Calculated properties

Q: What does r2SCAN with HSE06 band edges give for a Sn vacancy in SrSnTeO6 in P312?
A: The number of singly occupied orbitals in the -4 charge state is 0.00.

Task: estimate the r2SCAN with HSE06 band edges result for Si-site P in Al4SiO8 in C2/m.
Answer: number of singly occupied orbitals in the +1 charge state 0.00, number of singly occupied orbitals in the 0 charge state 1 and number of singly occupied orbitals in the -1 charge state 0.00